DFT-r2SCAN gives a Zn atom (bonded to 4 O; 3.88 Å from the defect) at interstitial H (charge -1; as a hydroxyl; nearest metals Zn at 2.4 Å, Zn at 2.5 Å, Ga at 2.5 Å, Ga at 2.5 Å and In at 2.8 Å) in InGaZnO4 in the amorphous phase (remark: such values missed their lab check; a learned potential made the glass; metals trap two of the electrons, and in HSE06 such forms are almost never as stable as charge +1) a ⁶⁷Zn C_Q of 15.2 MHz and an electric field gradient asymmetry parameter of 0.69.

LAK on r²SCAN geometries gives a Zn atom (neighbours O at 1.96, 1.98, 2.06 and 2.06 Å; nearest metal Zn at 3.08 Å; 2.13 Å from the defect) at an O vacancy (charge +2; the missing O was bonded to 1 In, 1 Ga and 2 Zn; nearest metals Zn at 1.7 Å, Zn at 2.1 Å, Ga at 2.3 Å, In at 2.7 Å and Zn at 3.1 Å) in amorphous In-Ga-Zn-O (In:Ga:Zn = 1:1:4) (remark: such values missed their lab check; a learned potential made the glass) a ⁶⁷Zn C_Q of 26.5 MHz and an electric field gradient asymmetry parameter of 0.21.

DFT-r2SCAN gives a Zn atom (bonded to 4 O; 3.79 Å from the defect) at interstitial H (charge -1; as a hydroxyl; nearest metals Zn at 2.3 Å, Zn at 2.3 Å, In at 2.5 Å, Zn at 2.6 Å and Zn at 2.6 Å) in amorphous In-Zn oxide (In:Zn = 1:5) (remark: such values missed their lab check; a learned potential made the glass; it may ionize in a larger cell; metals trap two of the electrons, and in HSE06 such forms are almost never as stable as charge +1; includes a lasting rearrangement of the glass) a ⁶⁷Zn C_Q of 13.7 MHz and an electric field gradient asymmetry parameter of 0.35.

DFT-r2SCAN predicts that a Zn atom (bonded to 4 O at 1.91 to 2.06 Å) in amorphous In-Ga-Zn-O (In:Ga:Zn = 1:1:2) (defect-free, quenched sample 4) (remark: such values missed their lab check; a learned potential made the glass) has a ⁶⁷Zn C_Q of 14.8 MHz and an electric field gradient asymmetry parameter of 0.74.

HSE06 on r²SCAN geometries predicts that a Zn atom (bonded to 4 O; 3.34 Å from the defect) at interstitial H (charge -1; as H on metal; nearest metals Zn at 1.7 Å, In at 1.8 Å, Zn at 2.5 Å, In at 2.8 Å and Zn at 3.3 Å) in amorphous In-Zn oxide (In:Zn = 1:1) (remark: such values missed their lab check; a learned potential made the glass; usually not the lowest form at this charge) has a ⁶⁷Zn C_Q of -18.7 MHz.